Computed values

SrPbHf2Se6 (Amm2) was studied in DFT (PBEsol), where its formation energy equals -1.2 eV per atom.